DFT results

Within DFT (PBE), substitutional Ag on the Re site (Ag_Re) in Re2C [P6_3/mmc, No. 194] (doped with 25% silver) is found to have a DOS near EF (about ±0.4 eV) of 0.532 states/eV per atom.
ZrSeTe [P3m1, No. 156] was studied in PBE+D3(BJ), where its DOS near EF (about ±0.4 eV) equals 0.267 states/eV per atom.
hcp Cu [P63/mmc] was studied in DFT (PBEsol), where its DOS near EF (about ±0.4 eV) equals 0.308 states/eV per atom.
Substitutional Te on the S site (Te_S) in pyrite-type CuS2 (doped with 12.5% tellurium) was studied in DFT (PBE), where its DOS near EF (about ±0.4 eV) equals 0.520 states/eV per atom.
Within DFT (LDA), SnPt2Se6 [P-3m1, No. 164] is found to have a DOS near EF (about ±0.4 eV) of 0.160 states/eV per atom.
NbW2MoSe8 [P-6m2, No. 187] was studied in GFN1-xTB (tight binding), where its DOS near EF (about ±0.4 eV) equals 0.276 states/eV per atom.
NaScN2I2 [P4/mbm, No. 127] was studied in DFT (r2SCAN), where its DOS near EF (about ±0.4 eV) equals 0.351 states/eV per atom.
Neutral H in an interstitial position (H_i) in Fe [I4/mmm, No. 139] (32-atom supercell) was studied in DFT (PBE), where its DOS near EF (about ±0.4 eV) equals 1.251 states/eV per atom, its spin polarization ratio near the Fermi energy equals 1.35 %, its net spin magnetisation per cell equals 0.473 μB and its maximum site-projected spin moment equals 1.697 μB.
Substitutional S on the N site (S_N) (next to 3 Hf and 3 Zr) in HfZrTiN3 [P3m1, No. 156] (doped with 8.33% sulfur) was studied in AM05, where its DOS near EF (about ±0.4 eV) equals 0.365 states/eV per atom.
A neutral Si vacancy (next to 4 Ni) in CoNi3Si8 [Cmmm] (24-atom cell) was studied in DFT (PBEsol), where its DOS near EF (about ±0.4 eV) equals 0.263 states/eV per atom.
Substitutional Ta on the Nb site (Ta_Nb) (next to 2 C and 4 N) in Ti3Nb2CN4 [Cm, No. 8] (1-in-6 replacement) was studied in DFT (PBEsol), where its DOS near EF (about ±0.4 eV) equals 0.398 states/eV per atom.
Within DFT (PBE), Ti4Mn2BeOs [P4/mmm, No. 123] (remark: doubtful) is found to have a DOS near EF (about ±0.4 eV) of 0.822 states/eV per atom.
ZrTaC2 [R-3m, No. 166] was studied in RPBE, where its DOS near EF (about ±0.4 eV) equals 0.276 states/eV per atom.
Within optB88-vdW, substitutional vanadium on the Ta site in TaCrMoC3 [P3m1, No. 156] (25% V doping, +1% biaxial strain in the (0001) plane) is found to have a DOS near EF (about ±0.4 eV) of 0.534 states/eV per atom, a spin polarization ratio near the Fermi energy of 11.08 %, a net spin magnetisation per cell of 5.993 μB and a maximum site-projected spin moment of 1.797 μB.
A neutral Ta vacancy defect (v_Ta) (4-fold site) in Ta5Si3 [Fmmm, No. 69] (32-atom supercell) was studied in DFT (PBEsol), where its DOS near EF (about ±0.4 eV) equals 0.365 states/eV per atom.
Within DFT (PBE), EuLuHgCd [I-4m2] (remark: doubtful) is found to have a DOS near EF (about ±0.4 eV) of 1.513 states/eV per atom and a spin polarization ratio near the Fermi energy of 55.69 %.
ordered Hf0.4Zr0.2Ti0.4N [Imm2, No. 44] was studied in DFT (r2SCAN), where its DOS near EF (about ±0.4 eV) equals 0.364 states/eV per atom.
A neutral Ba vacancy defect (v_Ba) in double perovskite Ba2MgReO6 (30-atom supercell) was studied in rSCAN (remark: doubtful), where its DOS near EF (about ±0.4 eV) equals 0.180 states/eV per atom and its spin polarization ratio near the Fermi energy equals 47.00 %.
Substitutional Al on the Sn site (Al_Sn) in ordered Sn0.5Ge0.5 [P6_3mc, No. 186] (1-in-18 replacement) was studied in DFT (PBEsol), where its DOS near EF (about ±0.4 eV) equals 0.114 states/eV per atom.
Substitutional Ag on the Pt site (Ag_Pt) (next to 4 Bi, 3 Lu and 1 Sc) in LuScPt2Bi2 [R3m, No. 160] (1-in-8 replacement) was studied in DFT (PBE) (remark: doubtful), where its DOS near EF (about ±0.4 eV) equals 0.204 states/eV per atom.
Within DFT (PBE), a neutral N vacancy defect (v_N) (next to 1 Ru and 3 W) in RuWN2 [P3m1, No. 156] (36-atom supercell) is found to have a DOS near EF (about ±0.4 eV) of 0.631 states/eV per atom.
Within DFT (PBE), Hf4Co7Ge6 [Im-3m, No. 229] is found to have a DOS near EF (about ±0.4 eV) of 0.450 states/eV per atom.
Within DFT (PBE), a neutral C vacancy (next to 6 Ta) in TiTaC2 [R-3m] (32-atom cell) is found to have a DOS near EF (about ±0.4 eV) of 0.289 states/eV per atom.
Within rev-vdW-DF2, neutral antisite Ti on the Mo sublattice (Ti_Mo) in Ti2NbMoN4 [P3m1, No. 156] (32-atom supercell) is found to have a DOS near EF (about ±0.4 eV) of 0.517 states/eV per atom.